1. Sn3Si11 in R3m: WC (remark: doubtful: it includes the strain energy of another functional's geometry) energy of formation 0.12 eV/atom